Calculated properties

* Y₃O₄Br [#63], missing Br atom: r2SCAN with HSE06 band edges unpaired electron number in the q = +1 state 0.00, unpaired electron number in the q = 0 state 1, unpaired electron number in the q = -1 state 0.00
* SrPdGa₃ (001) surface [#63], outermost layer SrPdGa, subsurface 2 Ga: r²SCAN work function Φ 3.23 eV
* BiCu₃S₃ [#19], antisite S on the Bi sublattice, at the allowed chemical potentials that minimize its formation energy: r2SCAN with HSE06 band edges (remark: further charges may be stable) formation energy at the VBM for charge state -1 3.00 eV, formation energy at the VBM for charge state -3 5.36 eV
* NpRh₂Ge₂ (001) surface [#139], outermost layer Np, subsurface Ge and, on the other side, outermost layer Ge, subsurface 2 Rh: r²SCAN mean surface energy γ 1.31 J m-2, tensile surface stress averaged over both faces and all in-plane directions 0.2 N/m